Simulation summary

Task: estimate the r2SCAN+rVV10 result for the Mössbauer hyperfine parameters of 121Sb in CuAu-ordered InGaSb2.
Answer: isomeric shift of Sb referred to InSb 0.53 mm/s, Sb quadrupole coupling constant 1.86 mm/s, Vzz(Sb) -4.25 ×10²¹ V/m² and Sb quadrupolar asymmetry parameter ηQ 0.73

Task: estimate the r²SCAN result for orthorhombic Au1 Sc3 (Pnma).
Answer: electron population outside the atomic regions per formula unit 0.53